{"formula": "LaMgSi₂", "sg": "I4₁/amd", "case": "r2SCAN structure", "xc": "PBEsol + Boltzmann transport with a constant relaxation time", "remark": "the same calculation in r2SCAN missed its lab check on Hall coefficients for a constant mean free path; so anisotropic that a polycrystal's value can lie far from the mean", "ordinary weak-field Hall coefficient at 295 K (negative if electron-like) (field along a) [×10⁻¹⁰ m³/C]": -3.96, "ordinary weak-field Hall coefficient at 295 K (negative if electron-like) (field along c) [×10⁻¹⁰ m³/C]": -6.14, "ordinary weak-field Hall coefficient at 295 K (negative if electron-like) (averaged over directions) [×10⁻¹⁰ m³/C]": -4.69}
{"formula": "amorphous In-Ga-Zn oxide (In:Ga:Zn = 1:2:1)", "case": "O atom (bonded to 1 In, 2 Ga and 1 Zn; 3.33 Å from the defect) at an O vacancy (charge 0; the missing O was bonded to 1 In and 2 Ga; nearest metals In at 1.6 Å, Ga at 1.7 Å, Ga at 2.9 Å, In at 3.1 Å and Zn at 3.4 Å)", "xc": "r2SCAN", "remark": "such values missed their lab check; a learned potential made the glass; includes a lasting rearrangement of the glass", "quadrupole coupling C_Q of ¹⁷O [MHz]": -1.72, "field-gradient asymmetry η": 0.81}
{"formula": "fcc Cu(111) / 3 atomic planes of N-terminated rock-salt TiN(111) / hcp Ru(0001) junction", "case": "listed from the bottom up, matched at 13:9:12 surface cells, strained by up to 2.5%, each crystal's close-packed rows turned from the last one's by 14° then 30°", "xc": "PBEsol + Landauer transport", "remark": "the same calculation in r2SCAN missed its lab check on sharp joins of pure metals; an idealized interface", "specific resistance [fΩ m²]": 4.23, "mean electron reflection probability (incident from the lower Cu) [%]": 81.9, "mean electron reflection probability (incident from the upper Ru) [%]": 88.3, "Landauer conductance per area [×10¹⁵ S/m²]": 0.2013}
{"formula": "AlMe2Cl adsorbed on hydroxylated monoclinic HfO2(001), with 7.6 bridging OH per nm²", "case": "coverage 0.95 per nm², intact", "xc": "r2SCAN+rVV10", "remark": "not checked against measurements", "adsorption energy (against half a free [AlMe2Cl]2 molecule) [eV]": -1.56}
{"formula": "native oxide of molybdenum, modeled as amorphous MoO₃ with 4.1 OH per nm²", "case": "reaction HfCl4 → HfCl3* + Cl*, 1.46 nm² cell", "xc": "optB88-vdW//r2SCAN+rVV10", "remark": "r2SCAN+rVV10 missed its lab check on barriers; from a constrained structure, not a true saddle; one patch of a glass that a learned potential made", "activation barrier (from the adsorbed state) [eV]": 0.42, "transition-state energy (relative to the separated reactants) [eV]": -0.68}
{"formula": "W (110), bare", "case": "tetrakis(dimethylamido)hafnium adsorbed on a full inhibitor layer of iodoethane (bound by EtI → C2H4* + I* + ½ H2; 2.7 per nm²), less one molecule per cell,, 1.48 nm² cell", "xc": "optB88-vdW//r2SCAN+rVV10", "remark": "not checked against measurements; the reference layer relaxed to a lower form", "molecular adsorption energy (negative if bound) [eV]": -1.11}
{"formula": "single Ta adatom on clean AlN(101̄0)", "xc": "rev-vdW-DF2", "remark": "the same calculation in r2SCAN+rVV10 missed its lab check on barriers; assumes that the spin changes freely along the path", "hopping diffusion barrier in the easiest direction [eV]": 0.820, "hopping diffusion barrier in the second easiest direction [eV]": 3.269}
{"formula": "wurtzite GaN", "sg": "P63mc", "case": "As on N's site next to interstitial H, charge +1, Cs symmetry", "xc": "PBEsol at r2SCAN's lattice", "bond length H-N (at the defect, 72-site cell, one k-point) [Å]": 1.051}